Compound	Case	Theory	Remark	min. Ga-N bond distance [angstrom]	Ga-N bond length (max) [angstrom]	Length of the Ga-Cl bond to the adsorbed species [angstrom]
clean GaN(10-10) surface	surface Ga atom (bonded to 3 N, and to Cl of the adsorbate; level with the adsorbate-free surface's top heavy atom; one of 2 alike) beside intact adsorbed AlCl3, 1.01 nm⁻² coverage	r2SCAN+rVV10	at best metastable, as a reacted form is lower	1.84	1.96	2.37